Computed values

At the DFT-r2SCAN level, Sr2Au3P (Pmm2) shows a mean interband ε2 from 800 to 2500 nm of 11. According to DFT-r2SCAN, HfNbSi2As2 (P4mm) has a mean interband ε2 from 800 to 2500 nm of 19. According to DFT-r2SCAN, LaPd2As2 (P4/nmm) has a mean interband ε2 from 800 to 2500 nm of 34. At the DFT-r2SCAN level, YMg3Cu2 (P6_3/mmc) shows a mean interband ε2 from 800 to 2500 nm of 44. At the DFT-r2SCAN level, TiGeSb (P4/nmm) shows a mean interband ε2 from 800 to 2500 nm of 16. At the DFT-r2SCAN level, LaMg2GaGe (I4mm) shows a mean interband ε2 from 800 to 2500 nm of 29. According to DFT-r2SCAN, CoNiAs (Pnma) has a mean interband ε2 from 800 to 2500 nm of 38. According to DFT-r2SCAN, Zr6ZnTe2 (P-62m) has a mean interband ε2 from 800 to 2500 nm of 43.